First-principles data

rigid-ion Morse (force field) predicts that Ba2CaTi3O9 (space group No. 123) has a lowest optical-branch frequency at the BZ center (negative for an imaginary mode) of 92.53 1/cm.
DFT (r2SCAN) gives Sc2AlN3 (space group No. 139) ([110] axis strained uniaxially by +3%) a lowest optical-branch frequency at the BZ center (negative for an imaginary mode) of -191.0 1/cm.
DFT-PBE predicts that Mg3SeTe2 (space group No. 156) has a lowest optical-branch frequency at the BZ center (negative for an imaginary mode) of 35.12 1/cm, an average high-frequency dielectric constant of 5.306 and a n∞ (orientational average) of 2.303.
SevenNet-l3i5 (machine-learned potential) gives NaAuO (space group P4/mmm) a lowest optical-branch frequency at the BZ center (negative for an imaginary mode) of 92.88 1/cm.
PET-MAD-S 1.6 (machine-learned potential) predicts that CdBe4S5 (space group No. 160) has a lowest optical-branch frequency at the BZ center (negative for an imaginary mode) of 51.11 1/cm.
DFT (LDA) gives Sn2NCl (space group No. 115) a lowest optical-branch frequency at the BZ center (negative for an imaginary mode) of -43.50 1/cm.
DFT-PBEsol predicts that wurtzite AlSb (biaxial ε∥ = +0.8%, (0001) plane) has a lowest optical-branch frequency at the BZ center (negative for an imaginary mode) of 44.22 1/cm.
DFT (r2SCAN) predicts that InB3N4 (space group P3m1) has a lowest optical-branch frequency at the BZ center (negative for an imaginary mode) of 119.5 1/cm.
rigid-ion Morse (force field) gives TiSiO4 (space group No. 216) (+3.6% shear deformation between [110] and [001]) a lowest optical-branch frequency at the BZ center (negative for an imaginary mode) of 47.65 1/cm.
GFN1-xTB (tight binding) gives GaAs (space group No. 194) (remark: doubtful: it relaxed to a cell whose proportions differ from the given one's by over 8%) a lowest optical-branch frequency at the BZ center (negative for an imaginary mode) of -82.40 1/cm.
PET-MAD-S 1.6+D3(BJ) (machine-learned potential) predicts that Al2SeS (space group No. 187) has a lowest optical-branch frequency at the BZ center (negative for an imaginary mode) of 31.22 1/cm.
DFT-PBEsol gives HScO2 (space group No. 31) a lowest optical-branch frequency at the BZ center (negative for an imaginary mode) of 156.6 1/cm, an average high-frequency dielectric constant of 4.224 and a n∞ (orientational average) of 2.055.